Calculated properties

Within DFT-PBEsol, Ni_Ir in Co1 Ir1 Pt1 in I4mm (1 of 18 replaced) is found to have a substitution energy of -0.13 eV.
Al_Pt (6-fold site) in Ba3 Ga2 Pt7 in C2/m (1 of 21 replaced) was studied in hybrid DFT (HSE06) (remark: doubtful: it includes the strain energy of another functional's geometry), where its substitution energy equals 0.04 eV.